Computed values

Formula  System  Method  Remark  Quadrupole coupling C_Q of ¹⁷O [MHz]  Field-gradient asymmetry η
low-density a-InGaZnO4 model with ρ = 5.53 g·cm⁻³  O atom (bonded to 1 Ga and 2 Zn at 1.82 to 1.92 Å), pristine structure from quench run 6  r2SCAN  such values missed their lab check; a learned potential made the glass  -4.42  0.78